Computed values

Crystal  Space group  System  Theory  Remark  Result
ZnSiO3  Cm, No. 8  v_O[0] defect (site 4 of 6), 40-atom simulation cell, with respect to the elemental phases  r2SCAN  doubtful: it relaxed to a cell whose proportions differ from the given one's by over 8%  E_f 5.7 eV
hcp Sc  P63/mmc, No. 194  -  PBEsol  -  D(E) averaged from about 0.2 eV below to about 0.2 eV above EF 1.921 states/eV per atom; avg. Fermi velocity vF 2.434 10⁵ m/s
CaIn2P2  P63/mmc, No. 194  (11-20) surface, 4.0 Å thick film  SevenNet-0+D3(BJ) (machine-learned potential)  -  surface energy γ 0.8 J/m²
Ag  Fm-3m  (001) surface, 10.1 Å film  SCC-DFTB (tight binding)  -  D(E) averaged from about 0.2 eV below to about 0.2 eV above EF 0.304 states/eV per atom
SnGe4Te5  Cm, No. 8  -  PBEsol  -  average volume per atom 27 Å3/atom
Ga4P3N  P-43m  -  PBE+D3(BJ)  doubtful  D(E) averaged from about 0.4 eV below to about 0.4 eV above EF 0.036 states/eV per atom
tetragonal BaNi2As2  -  (100) surface, 12.2 Å thick film  PBE  -  D(E) averaged from about 0.2 eV below to about 0.2 eV above EF 0.670 states/eV per atom
V2W2MoC3N2  Cm, No. 8  S_C defect (next to 2 Mo, 1 V and 3 W), 16.7% S-doped  r2SCAN  -  unit-cell edge length a 12.32 angstrom; b 2.898 angstrom; unit-cell parameter c 5.698 angstrom; mean distance between the dopant and its 6 nearest neighbours 2.276 angstrom; ΔV_atom/V_atom 4.315 %
Cu3Au-type PtNi3  -  (111) surface, 6.2 Å thick film  LDA  doubtful: it includes the strain energy of another functional's geometry  surface energy γ 2.6 J/m²
GeSi3C3Sn  P3m1, No. 156  v_C[0] defect (next to 3 Si and 1 Sn), 32-atom simulation cell  LDA  -  D(E) averaged from about 0.4 eV below to about 0.4 eV above EF 0.197 states/eV per atom
CaMgRb2F6  Fm-3m, No. 225  -  WC  -  calculated bandgap energy 6.7 eV
KNaTa2O6  R3  -  rSCAN  -  average electron effective mass 3.35 m_0
GaBP2  P3m1, No. 156  -  PBE  -  average electron effective mass 0.32 m_0
InS  R3m  sheet, 2 layers  PBE+D3(BJ)  -  conduction band minimum below the vacuum level 4.8 eV
Ba2SiGe3  Imm2, No. 44  -  optB88-vdW  -  D(E) averaged from about 0.4 eV below to about 0.4 eV above EF 0.362 states/eV per atom
MnCo2Si  -  (110) film, about 8 Å thick, with Rh for the outermost Co  optB86b-vdW  -  work function φ 4.9 eV